PBEsol predicts that hexagonal Sr2Au3Al6 (space group P-62m) has a density of electronic states g(E) within roughly 0.4 eV on either side of the Fermi level of 0.430 states/eV per atom, a shear modulus (VRH average) of 27.86 GPa, an E_VRH of 74.28 GPa, a c11 of 110.5 GPa, a c12 of 58.74 GPa and a c13 of 58.78 GPa.

PBEsol gives Pt substituting for Ag in MgAg2In (space group Fm-3m) (1 in 16) (remark: doubtful) a density of electronic states g(E) within roughly 0.4 eV on either side of the Fermi level of 0.231 states/eV per atom.

r2SCAN predicts that hexagonal Zr5AgSn3 (space group P63/mcm) has a density of electronic states g(E) within roughly 0.4 eV on either side of the Fermi level of 0.672 states/eV per atom.

BEEF-vdW predicts that the neutral point defect V_Cs in tetragonal Cs2AgPbCl6 (space group I4/mmm) (periodic cell with 40 atoms) has a density of electronic states g(E) within roughly 0.4 eV on either side of the Fermi level of 0.179 states/eV per atom.

v2-sregTM gives Ag6Al5 (space group Cm) a density of electronic states g(E) within roughly 0.4 eV on either side of the Fermi level of 0.320 states/eV per atom.

r2SCAN gives orthorhombic Au3Ga2Al (space group Pmmn) a density of electronic states g(E) within roughly 0.4 eV on either side of the Fermi level of 0.273 states/eV per atom.

OFR2 predicts that cubic CuTeSe (space group P213) has a density of electronic states g(E) within roughly 0.4 eV on either side of the Fermi level of 0.634 states/eV per atom.

r2SCAN gives the point defect As_Si (4-fold site) in orthorhombic Ca2Rh4AlSi3 (space group C222) (1 out of 9) a density of electronic states g(E) within roughly 0.4 eV on either side of the Fermi level of 0.408 states/eV per atom.

vdW-DF3-opt2 predicts that hexagonal PtAu (space group P63/mmc) has a density of electronic states g(E) within roughly 0.4 eV on either side of the Fermi level of 0.704 states/eV per atom.

HSE06 gives the point defect In_Ir in D019 MoIr3 (1 out of 18) a density of electronic states g(E) within roughly 0.4 eV on either side of the Fermi level of 0.501 states/eV per atom.

PBEsol predicts that cubic CoNiCuAl (space group F-43m) has a density of electronic states g(E) within roughly 0.4 eV on either side of the Fermi level of 0.943 states/eV per atom.

vdW-DF3-opt1 gives Ti4Al7Ge (space group P-1) (close pair) a density of electronic states g(E) within roughly 0.4 eV on either side of the Fermi level of 0.521 states/eV per atom.

HSE06 predicts that the point defect Ag_Pt (site 3 of 5) in tetragonal Mg3Pt12Bi (space group P4/mmm) (1 out of 24) has a density of electronic states g(E) within roughly 0.4 eV on either side of the Fermi level of 0.483 states/eV per atom.

vdW-DF3-opt1 gives the point defect Hf_Ti (3-fold site) in hexagonal Ti4AlC3 (space group P63/mmc) (12.5% Hf-doped) a density of electronic states g(E) within roughly 0.4 eV on either side of the Fermi level of 0.283 states/eV per atom.

optB88-vdW predicts that a neutral Cu vacancy (site 2 of 3) in ZrCu7Al5 (space group Cm) (26-atom cell) has a density of electronic states g(E) within roughly 0.4 eV on either side of the Fermi level of 0.343 states/eV per atom.

r2SCAN gives the point defect Br_S in monoclinic TaNb4Se2S2 (space group C2/m) (1 out of 6) a density of electronic states g(E) within roughly 0.4 eV on either side of the Fermi level of 0.505 states/eV per atom.

HISS predicts that the neutral point defect Zr_Al in hexagonal Zr6RhAl2 (space group P-62m) (periodic cell with 27 atoms) has a density of electronic states g(E) within roughly 0.4 eV on either side of the Fermi level of 0.721 states/eV per atom.

PBEsol predicts that La3MnFeSb3O14 (space group R-3m) has a density of electronic states g(E) within roughly 0.4 eV on either side of the Fermi level of 0.254 states/eV per atom, a spin polarization near EF of -25.93 %, a largest local spin magnetic moment μ_spin of 4.386 Bohr magnetons and a mixing enthalpy with respect to R-3m La3Mn2Sb3O14 and R-3m La3Fe2Sb3O14 of 12.48 meV per atom.

HSE06 gives the point defect Li_Ag in rhombohedral Ca4Ag2ZnGa (space group R-3m) (1 out of 8) a density of electronic states g(E) within roughly 0.4 eV on either side of the Fermi level of 0.519 states/eV per atom.

PBEsol gives the point defect Sc_Hf in tetragonal Hf2Pt9Zn (space group P4/mmm) (1 out of 8) a density of electronic states g(E) within roughly 0.4 eV on either side of the Fermi level of 0.528 states/eV per atom.

BLYP predicts that the neutral point defect V_Ge in monoclinic In2SnGeTe4 (space group P2/m) (periodic cell with 32 atoms) has a density of electronic states g(E) within roughly 0.4 eV on either side of the Fermi level of 0.407 states/eV per atom.

HSE06 gives the point defect W_Ta in tetragonal Ta2Pd9Zn (space group P4/mmm) (1 out of 8) a density of electronic states g(E) within roughly 0.4 eV on either side of the Fermi level of 0.373 states/eV per atom.

HSE06 predicts that tetragonal Au4Ag4Sn (space group I4/mmm) has a density of electronic states g(E) within roughly 0.4 eV on either side of the Fermi level of 0.236 states/eV per atom.

HSE06 gives the neutral point defect O_i in orthorhombic Sr2Bi3 (space group Pnna) (periodic cell with 40 atoms) a density of electronic states g(E) within roughly 0.4 eV on either side of the Fermi level of 0.257 states/eV per atom.

r2SCAN gives the neutral point defect H_i in tetragonal NiAg8 (space group I4/mmm) (periodic cell with 27 atoms) a density of electronic states g(E) within roughly 0.4 eV on either side of the Fermi level of 0.309 states/eV per atom.

optPBE-vdW gives the neutral point defect Co_B in tetragonal Ti3Co5B2 (space group P4/mbm) (periodic cell with 40 atoms) a density of electronic states g(E) within roughly 0.4 eV on either side of the Fermi level of 0.620 states/eV per atom.

r2SCAN predicts that the point defect Ti_Zr in tetragonal ZrNbSi2As2 (space group P4mm) (1 out of 4) has a density of electronic states g(E) within roughly 0.4 eV on either side of the Fermi level of 0.273 states/eV per atom.

HSE06 gives the neutral point defect V_Pd (13-fold site) in tetragonal ordered Hf1.5Ti0.5Pd (space group P4mm) (periodic cell with 24 atoms) a density of electronic states g(E) within roughly 0.4 eV on either side of the Fermi level of 0.632 states/eV per atom.

PBEsol gives tetragonal FeCo3Ni3 (space group I4mm) a density of electronic states g(E) within roughly 0.4 eV on either side of the Fermi level of 1.097 states/eV per atom, a spin polarization near EF of -50.11 % and a largest local spin magnetic moment μ_spin of 2.494 Bohr magnetons.

MS0 gives the point defect H_O in tistarite (titanium sesquioxide) (4.17% H-doped) (remark: doubtful: the average over energy may be far from the value at the Fermi level itself, and can even change the other way) a density of electronic states g(E) within roughly 0.4 eV on either side of the Fermi level of 0.361 states/eV per atom.

HSE06 gives tetragonal YGa6 (space group P4/nbm) a density of electronic states g(E) within roughly 0.4 eV on either side of the Fermi level of 0.131 states/eV per atom.

r²SCAN+SOC predicts that tetragonal Ta9ZnPd26 (space group I4/mmm) has a density of electronic states g(E) within roughly 0.4 eV on either side of the Fermi level of 0.372 states/eV per atom.